compound & symmetry & method & K$_{0}$ [GPa] \\
\hline
AgMg7V8O16 & P-1 & r2SCAN & 178 \\
BiPdSe & P2$_{1}$3 & r2SCAN & 87 \\